Task: estimate the HSE result for the Zn3S2Te(010) surface [No. 44] (11.9 Å thick).
Answer: surface energy per unit area 0.47 J/m2

Q: What does GGA-PBEsol give for a (0001) slab of Ta2Mo3 intermetallic [No. 166] (18.5 Å thick)?
A: The surface energy per unit area is 3.73 J/m2.

Q: What does r2SCAN+SOC give for a (10-10) slab of tungsten molybdenum carbide WMoC [No. 164] (7.9 Å thick)?
A: The surface energy per unit area is 3.11 J/m2.

Task: estimate the LDA result for the (100) surface of rutile GeO2 [P42/mnm] (4.4 Å film) (remark: doubtful: it includes the strain energy of another functional's geometry).
Answer: surface energy per unit area 1.36 J/m2

Task: estimate the GGA-PBEsol result for the CuAlSTe(010) surface [No. 9] (4.0 Å thick).
Answer: surface energy per unit area 0.38 J/m2

Q: What does WC give for a (100) slab of FeCo5Ni2 intermetallic [No. 139] (3.5 Å thick) (remark: doubtful: it includes the strain energy of another functional's geometry)?
A: The surface energy per unit area is 3.15 J/m2.

Q: What does HSE give for a (001) slab of CsBH4 (caesium borohydride) [No. 216] (3.6 Å thick)?
A: The surface energy per unit area is 0.09 J/m2.

Task: estimate the HISS result for the double perovskite La2NiRuO6(010) surface (8.5 Å thick) (remark: doubtful: it includes the strain energy of another functional's geometry).
Answer: surface energy per unit area 1.42 J/m2

Task: estimate the r²SCAN result for a (001) slab of CaMg4Au2 intermetallic [No. 136] (4.4 Å thick).
Answer: surface energy per unit area 0.90 J/m2

Q: What does r²SCAN give for the (101) surface of Fe2Pt5Ni3 [P4/mmm] (10.6 Å film)?
A: The surface energy per unit area is 2.06 J/m2.

Q: What does HSE12s+SOC give for a (110) slab of WIr2Al intermetallic [No. 123] (6.0 Å thick) (remark: doubtful: it includes the strain energy of another functional's geometry)?
A: The surface energy per unit area is 3.26 J/m2.

Task: estimate the MACE-MPA-0+D3(BJ) (machine-learned potential) result for a (11-20) slab of barium iridium aluminum oxide BaIrAlO6 [No. 149] (5.1 Å thick).
Answer: surface energy per unit area 0.76 J/m2